1. 4H-SiC in P63mc, interstitial Ir, net spin 1 μB at charge +2 and 0 μB at charge +1, in a metastable form at charge +1: HSE (remark: one charge is never the lowest (negative U)) double donor level (+1/+2) above E_v 1.59 eV, double donor level (+1/+2) below E_c 1.55 eV
2. alpha-gallium nitride, point defect Mn_Ga: r²SCAN with HSE06 band edges (remark: less sure for a partly filled d or f shell; the host's gap may be too narrow; this method missed its lab check) double donor level (+1/+2) above E_v 0.92 eV, double donor level (+1/+2) below E_c 2.29 eV, donor level (0/+1) above E_v 1.36 eV, donor level (0/+1) below E_c 1.85 eV, acceptor level (-1/0) above E_v 1.96 eV, acceptor level (-1/0) below E_c 1.26 eV; vs experiment: GaN (P63mc): defect level above the valence band = 1.8 eV (for Mn, acceptor ionization energy), defect level below the conduction band = 1.9 eV (film, for Mn, acceptor, optical threshold, approximate, optical absorption)
3. anatase titanium dioxide in I41/amd, point defect Pt_Ti: r²SCAN with HSE06 band edges (remark: not converged with the cell's size; spin-orbit coupling matters here, and is left out; less sure for a partly filled d or f shell; the carriers may be the host's own; a charge may not be stable; the host's gap is unsure) transition level (+3/+4) above E_v 0.38 eV, transition level (+3/+4) below E_c 3.25 eV
4. free-standing 1T-PtSe2 monolayer with Pd at the Pt site: dielectric-dependent range-separated hybrid r²SCAN (remark: such values missed their lab check) acceptor level (-1/0) above E_v 2.17 eV, acceptor level (-1/0) below E_c 0.30 eV, charge-state transition energy E(0/-1) on the absolute vacuum scale -4.27 eV
5. HfO2 (hafnium oxide) in P42/nmc, point defect W_i: DD-RSH-CAM (remark: a lower state may be missing; spin-orbit coupling matters here, and is left out; less sure for a partly filled d or f shell; this method missed its lab check) transition level (+2/+4) above E_v 3.78 eV, transition level (+2/+4) below E_c 3.54 eV
6. cubic diamond (carbon), B_C–H_i pair, ground-state configuration in each charge state: HSE (remark: the pair may not be bound) double acceptor level (-2/-1) above E_v 5.07 eV, ∂(ε(-1/-2) − E_VBM)/∂P 4 meV/GPa, pressure dependence of the (-1/-2) level depth below E_C, d(E_C − E_T)/dP 1 meV/GPa
7. zinc blende gallium phosphide in F-43m, point defect As_Ga: HSE (remark: a charge may not be stable) acceptor level (-1/0) above E_v 2.16 eV, acceptor level (-1/0) below E_c 0.10 eV
8. β-silicon nitride, C_N–O_N pair, ground-state configuration in each charge state: DD-r²SCAN (remark: the pair may not be bound; its two charges lie on unlike sites or axes; not checked against measurements) double donor level (+1/+2) above E_v 0.93 eV, ∂(ε(+2/+1) − E_VBM)/∂P 13 meV/GPa, pressure dependence of the (+2/+1) level depth below E_C, d(E_C − E_T)/dP 1 meV/GPa
9. CuAu-ordered Ga0.5Al0.5As, point defect Zr_Ga, alloy with an ordered atomic arrangement: HSE (remark: less sure for a partly filled d or f shell; this method missed its lab check) donor level (0/+1) above E_v 1.21 eV, donor level (0/+1) below E_c 0.64 eV
10. B-Ta2O5 in C2/c, Si on O's site, on the 4e site with 2 Ta neighbours at a mean 1.91 Å: HSE (remark: not converged with the cell's size; a charge may not be stable; the host's gap is unsure) transition level (-2/+1) above E_v 4.48 eV, transition level (-2/+1) below E_c 0.28 eV
11. c-silicon, As_Si–C_Si pair, spin state with total moment 0 μB for defect charge +1 and 1 μB for defect charge 0: DD-r²SCAN (remark: the pair isn't bound at some charges) donor level (0/+1) above E_v 0.50 eV, donor level (0/+1) below E_c 0.65 eV
12. Se adatom on free-standing monolayer GeSe (puckered): rev-vdW-DF2 (remark: a carrier spreads over the cell; one charge is never the lowest in HSE06 (negative U); an unsure charge correction; such values missed their lab check) double acceptor level (-2/-1) above E_v 0.98 eV, double acceptor level (-2/-1) below E_c 0.21 eV, charge-state transition energy E(-1/-2) on the absolute vacuum scale -3.73 eV
13. rutile SnO2 in P42/mnm, vacancy of O, in its lowest form at each charge: HSE (remark: not checked against measurements) double donor level (+1/+2) above E_v 2.42 eV, ∂(ε(+2/+1) − E_VBM)/∂P 2 meV/GPa, pressure dependence of the (+2/+1) level depth below E_C, d(E_C − E_T)/dP 53 meV/GPa
14. Si2CN4 (silicon carbodiimide nitride) in Aea2, point defect P_C: DD-RSH-CAM (remark: this method missed its lab check) donor level (0/+1) above E_v 2.44 eV, donor level (0/+1) below E_c 5.03 eV, acceptor level (-1/0) above E_v 3.22 eV, acceptor level (-1/0) below E_c 4.25 eV
15. Ti adatom on free-standing phosphorene: HSE (remark: depends on the cell's size; the carrier is lower when delocalised; the same atoms are lower as another defect; such values missed their lab check) acceptor level (-1/0) above E_v 2.04 eV, acceptor level (-1/0) below E_c -0.44 eV, charge-state transition energy E(0/-1) on the absolute vacuum scale -3.42 eV
16. HfZrO4 in P21, interstitial N, an ordered alloy: HSE (remark: a lower state may be missing; the host's gap may be too narrow; this method missed its lab check) transition level (+1/+3) above E_v 1.56 eV, transition level (+1/+3) below E_c 4.19 eV, donor level (0/+1) above E_v 2.25 eV, donor level (0/+1) below E_c 3.49 eV, acceptor level (-1/0) above E_v 2.89 eV, acceptor level (-1/0) below E_c 2.86 eV
17. N on O's site in amorphous In-Ga-Zn oxide (In:Ga:Zn = 2:1:2), at an O site originally bonded to Ga at 1.78 Å, Ga at 1.91 Å, In at 2.15 Å: HSE (remark: a learned potential made the glass; not checked against measurements, and a related check on crystals missed; one site in one model) transition level (-1/+1) above E_v 1.97 eV
18. adsorbed H atom adjacent to vanadium substituting for W in an isolated 2H-WSe2 monolayer: r²SCAN+rVV10 + SOC (remark: the same atoms are lower as another defect; such values missed their lab check) acceptor level (-1/0) above E_v 1.17 eV, acceptor level (-1/0) below E_c 0.24 eV, charge-state transition energy E(0/-1) on the absolute vacuum scale -3.92 eV
19. Ti adatom on a freestanding 1T-phase ZrS2 monolayer: rev-vdW-DF2 (remark: such values missed their lab check) double donor level (+1/+2) above E_v 0.35 eV, double donor level (+1/+2) below E_c 0.79 eV, charge-state transition energy E(+2/+1) on the absolute vacuum scale -6.24 eV, donor level (0/+1) above E_v 0.81 eV, donor level (0/+1) below E_c 0.33 eV, charge-state transition energy E(+1/0) on the absolute vacuum scale -5.78 eV
20. YAl3N4 in Cm, Ti on Y's site, an ordered alloy: HSE (remark: less sure for a partly filled d or f shell; the host's gap may be too narrow; this method missed its lab check) donor level (0/+1) above E_v 3.35 eV, donor level (0/+1) below E_c 0.39 eV
21. YAG (YAG) in Ia-3d, point defect Ta_Al, 16a site, CN = 6 (O), d_avg = 1.92 Å: r²SCAN with HSE06 band edges (remark: spin-orbit coupling matters here, and is left out; less sure for a partly filled d or f shell; the host's gap may be too narrow) double donor level (+1/+2) above E_v 4.71 eV, double donor level (+1/+2) below E_c 1.54 eV, donor level (0/+1) above E_v 5.48 eV, donor level (0/+1) below E_c 0.77 eV, acceptor level (-1/0) above E_v 5.75 eV, acceptor level (-1/0) below E_c 0.51 eV
22. bixbyite indium oxide, point defect Au_In, ground-state configuration in each charge state: r²SCAN (remark: its two charges lie on unlike sites or axes; not checked against measurements) transition level (0/+2) above E_v 0.81 eV, ∂(ε(+2/0) − E_VBM)/∂P 13 meV/GPa, pressure dependence of the (+2/0) level depth below E_C, d(E_C − E_T)/dP 21 meV/GPa
23. baddeleyite (zirconia), point defect S_O, at the O site with 3 Zr neighbors (average distance 2.09 Å), spin moment 0 μB in the +2 charge state and 1 μB in the +1 charge state: HISS (remark: it has rearranged away from the named sites; one charge is never the lowest (negative U); this method missed its lab check) double donor level (+1/+2) above E_v 3.33 eV, double donor level (+1/+2) below E_c 2.80 eV
24. rock salt magnesium oxide, point defect Pt_i: r²SCAN with HSE06 band edges (remark: a lower state may be missing; spin-orbit coupling matters here, and is left out; less sure for a partly filled d or f shell; the host's gap may be too narrow) donor level (0/+1) above E_v 2.79 eV, donor level (0/+1) below E_c 3.75 eV
25. ZnTe in F-43m, interstitial Ta: HSE (remark: a lower state may be missing; spin-orbit coupling matters here, and is left out; less sure for a partly filled d or f shell; this method missed its lab check) double donor level (+1/+2) above E_v 1.36 eV, double donor level (+1/+2) below E_c 0.97 eV, donor level (0/+1) above E_v 1.89 eV, donor level (0/+1) below E_c 0.44 eV
26. Ag_Pd point defect in a free-standing Cairo-pentagonal PdSe2 monolayer: rev-vdW-DF2 (remark: such values missed their lab check) donor level (0/+1) above E_v 0.14 eV, donor level (0/+1) below E_c 1.25 eV, charge-state transition energy E(+1/0) on the absolute vacuum scale -5.46 eV, acceptor level (-1/0) above E_v 1.35 eV, acceptor level (-1/0) below E_c 0.04 eV, charge-state transition energy E(0/-1) on the absolute vacuum scale -4.25 eV
27. ZnInGaO4 (indium gallium zinc oxide) in R3m, point defect Si_Ga: DD-RSH-CAM + a hydrogenic model with r²SCAN's band mass (remark: the host's gap may be too wide; this method missed its lab check) donor level (0/+1) above E_v 4.44 eV, donor level (0/+1) below E_c 0.03 eV
28. N_S + V_S (same atomic plane) in a free-standing 2H-MoS2 ML: r²SCAN+rVV10 + SOC (remark: such values missed their lab check) donor level (0/+1) above E_v -0.13 eV, donor level (0/+1) below E_c 1.86 eV, charge-state transition energy E(+1/0) on the absolute vacuum scale -6.25 eV, acceptor level (-1/0) above E_v 0.79 eV, acceptor level (-1/0) below E_c 0.94 eV, charge-state transition energy E(0/-1) on the absolute vacuum scale -5.33 eV
29. cubic yttrium oxide in Ia-3, V_O–V_Y pair, ground-state configuration in each charge state: DD-r²SCAN (remark: a doubtful electronic state; not checked against measurements) triple acceptor level (-3/-2) above E_v 6.24 eV, ∂(ε(-2/-3) − E_VBM)/∂P 23 meV/GPa, pressure dependence of the (-2/-3) level depth below E_C, d(E_C − E_T)/dP 6 meV/GPa
30. ferroelectric LiNbO3 in R3c, P on O's site: HSE (remark: the host's gap is unsure; not checked against measurements) transition level (-1/+3) above E_v 4.08 eV, transition level (-1/+3) below E_c 1.15 eV
31. an adatom of Bi on free-standing monolayer 1T-ZrSe2: rev-vdW-DF2 (remark: such values missed their lab check) double donor level (+1/+2) above E_v -0.29 eV, double donor level (+1/+2) below E_c 0.75 eV, charge-state transition energy E(+2/+1) on the absolute vacuum scale -6.06 eV
32. orthorhombic antimony selenide, point defect H_Se, Wyckoff position 4c, coordinated by 3 Sb at an average distance of 2.87 Å: DD-RSH-CAM (remark: this method missed its lab check) transition level (-1/+1) above E_v 1.02 eV, transition level (-1/+1) below E_c 0.38 eV